DFT results

[r2SCAN] orthorhombic CoGe₂ [Cmce]: plasma frequency = 3.6 eV, rms Fermi velocity √⟨v_F²⟩ = 0.46 ×10⁶ m/s, D(EF) including both spins = 0.34 per eV per atom, electron-phonon coupling parameter λep = 0.23, transport electron-phonon coupling constant = 0.23, energy below which phonons contribute 50% of the transport coupling constant λtr = 20 meV